monoclinic BiSbTe$_3$ (space group #11), temperature: 300; Boltzmann equation in r²SCAN+rVV10; average κ$_L$ at room temperature (BTE, r2SCAN) 1.34 W/m-K; worst-direction phonon thermal conductivity k$_{ph}$ at room temperature (Boltzmann transport, r2SCAN) 0.54 W/m-K; max-to-min anisotropy ratio of the phonon thermal conductivity at room temperature from r²SCAN BTE calculations 3.46; average phonon linewidth-to-frequency ratio at room temperature from the Boltzmann transport equation with r2SCAN 2.74 %; proportion of κ$_L$ due to wave-like phonon tunnelling at room temperature (Boltzmann equation, r2SCAN) 9.41 %; vs experiment: BiSbTe3 (R-3m): thermal conductivity = 1 W/(m K) (lattice part, p-type)
orthorhombic Mg$_3$SSe$_2$ (space group #36), temperature: 300; Boltzmann equation in r²SCAN; average κ$_L$ at room temperature (BTE, r2SCAN) 12.02 W/m-K; κ$_{lat}$ along the lowest-conductivity axis (T = 300 K, r²SCAN) 10.84 W/m-K; max-to-min anisotropy ratio of the phonon thermal conductivity at room temperature from r²SCAN BTE calculations 1.26; average phonon linewidth-to-frequency ratio at room temperature from the Boltzmann transport equation with r2SCAN 0.81 %; proportion of κ$_L$ due to wave-like phonon tunnelling at room temperature (Boltzmann equation, r2SCAN) 0.94 %
trigonal ordered Ge$_{0.5}$Si$_{0.5}$O$_2$ (space group #152), temperature: 300; Boltzmann equation in r²SCAN; average κ$_L$ at room temperature (BTE, r2SCAN) 6.48 W/m-K; worst-direction phonon thermal conductivity k$_{ph}$ at room temperature (Boltzmann transport, r2SCAN) 4.97 W/m-K; max-to-min anisotropy ratio of the phonon thermal conductivity at room temperature from r²SCAN BTE calculations 1.91; average frequency-normalised phonon broadening at room temperature at the r2SCAN level 1.5 %; proportion of the phonon thermal conductivity due to interband tunnelling at room temperature in r2SCAN 5.67 %
monoclinic Bi$_3$S$_6$Sc (space group #11), temperature: 300; Boltzmann equation in r²SCAN+rVV10 (remark: relaxed again to an a axis 11% shorter than its try's); average κ$_L$ at room temperature (BTE, r2SCAN) 1.22 W/m-K; worst-direction phonon thermal conductivity k$_{ph}$ at room temperature (Boltzmann transport, r2SCAN) 0.62 W/m-K; max-to-min anisotropy ratio of the phonon thermal conductivity at room temperature from r²SCAN BTE calculations 3.16; average phonon linewidth-to-frequency ratio at room temperature from the Boltzmann transport equation with r2SCAN 3.74 %; proportion of κ$_L$ due to wave-like phonon tunnelling at room temperature (Boltzmann equation, r2SCAN) 23.91 %